Calculations on C$_{4}$H$_{16}$I$_{4}$N$_{2}$O$_{2}$Pb in P2$_{1}$/c, monoclinic with HSE06 hybrid DFT yield a computed band-gap energy of 2.57 eV. With HSE06 hybrid DFT, we obtain for Rb$_{2}$KFeOF$_{5}$ in I4mm, tetragonal a computed band-gap energy of 3.61 eV. With r2SCAN+rVV10, we obtain for Y$_{6}$BiSb$_{3}$Te$_{2}$ in C2/m, monoclinic a computed band-gap energy of 0.00 eV. With HSE06 hybrid DFT, we obtain for Bi2Na2SrZn in No. 26 a computed band-gap energy of 0.00 eV. With HSE06 hybrid DFT, we obtain for KGa$_{3}$Br$_{8}$ in C2/m, monoclinic a computed band-gap energy of 4.06 eV. With HSE06 hybrid DFT, we obtain for SrAg$_{2}$GeSe$_{2}$S$_{2}$ in C2, monoclinic a computed band-gap energy of 1.12 eV. Calculations on PdSnSe$_{4}$ in P2/m, monoclinic with HSE06 hybrid DFT yield a computed band-gap energy of 0.00 eV. With HSE06 hybrid DFT, we obtain for Sr4Ca4Mn5Fe3O24 in P1 a computed band-gap energy of 0.00 eV. With HSE06 hybrid DFT, we obtain for FrMnP in P4/nmm, tetragonal a computed band-gap energy of 1.24 eV. Calculations on Cu3WTe4 in P-43m with HSE06 hybrid DFT yield a computed band-gap energy of 0.00 eV. With HSE06 hybrid DFT, we obtain for Sr$_{2}$La$_{4}$Mg$_{2}$RuO$_{12}$ in P4/nmm, tetragonal a computed band-gap energy of 0.00 eV. With HSE06 hybrid DFT, we obtain for CaInIrO$_{6}$ in P-31c, trigonal a computed band-gap energy of 0.00 eV.